Calculated properties

AsNa in #19 by BLYP → mean atomic volume 26.3 A^3/atom